DFT results

At the LDA level, zincblende InP (F-43m, cubic) (-1.5% biaxial strain in the (001) plane) shows a lowest optical phonon at the zone centre (negative if imaginary) of 310.7 cm⁻¹.
At the WC level, KNaGeAs2 (Ima2, orthorhombic) shows an electron effective mass of 0.92 electron masses.
According to PBE, Y4AlGaN6 (Cm, monoclinic) (remark: doubtful) has a hole mass (harmonic mean over directions) of 2.806 m_e.
At the GFN1-xTB (tight binding) level, Ga3AlO6 (R3) (+2% biaxial strain in the (0001) plane, other dimensions held) shows an energy relative to the unstrained cell of 8.842 meV/atom and a mean in-plane stress, positive in tension of 6.547 GPa.
According to PBEsol, ZrGe3O8 (P2/m, monoclinic) has a volume of 10.3 Å³ per atom.
According to MACE-MPA-0 (machine-learned potential), CaCdSn6S8 (P-42m) has a formation energy of -0.45 eV per atom.
At the LAK level, MnSe2O6 (P21/c, monoclinic) (+3% uniaxial strain along [001]) shows a hole mass (harmonic mean over directions) of 2.562 m_e and a largest spin moment on one atom of 2.894 μB.
At the PBEsol level, ZnCoTe2 (Pmmm, orthorhombic) shows a formation energy of 0.08 eV per atom.
According to PET-OMAD-S (machine-learned potential), VTiSi2 (Cmmm, orthorhombic) has a bulk modulus of 152 GPa.
At the PBEsol level, Sc2InGa3N6 (Pm, monoclinic) (-0.75% biaxial strain in the (010) plane) shows an energy relative to the unstrained cell of 1.778 meV/atom and a mean in-plane stress, positive in tension of -3.433 GPa.
At the PBEsol level, MoFe3Ge4 (R3, rhombohedral) shows a density of 8.748 g/cm³, a mean distance to the nearest neighbour of 2.380 Å, a lattice constant a of 6.660 Å, a lattice constant c of 8.213 Å and a mean distance from the Fe site to its 13 nearest neighbours of 2.696 Å.
According to PBEsol, GeSi3C3Sn (P3m1, trigonal) (+1% uniaxial strain along [1-100]) has a lattice constant a of 3.376 Å, a lattice constant c of 11.41 Å, a density of 4.620 g/cm³, a mean distance to the nearest neighbour of 1.962 Å, a shortest distance from Ge to its first shell of neighbours of 2.277 Å and a longest distance from Ge to its first shell of neighbours of 2.284 Å.
At the PBEsol level, MgHg2Se3 (Immm, orthorhombic) shows a density of states within about 0.2 eV of the Fermi level of 0.344 states/eV per atom.
According to PBE+U, Pb2ZrTiO6 (P4/mmm, tetragonal) has a calculated smallest direct gap of 2.058 eV.
According to optB88-vdW, pyrite-type CdS2 (Pa-3, cubic) (+2% uniaxial strain along [111]) has a calculated band gap of 1.07 eV.
According to MACE-MPA-0 (machine-learned potential), SiGe9 (R3m, rhombohedral) has a shear modulus (Hill average) of 43.20 GPa, a Young's modulus (Hill average) of 108.7 GPa, an elastic constant C11 of 140.0 GPa, an elastic constant C12 of 46.31 GPa, an elastic constant C13 of 38.09 GPa and an elastic constant C33 of 148.2 GPa.